- Ga3P2As (P3m1), on the lattice of In3P2As: DFT (PBE) (remark: without LO-TO splitting) highest Γ-point phonon frequency 270 cm-1
- Ta₂V₃CN₄ (I4/mmm, #139): DFT (PBEsol) ΔHf -1.00 eV per atom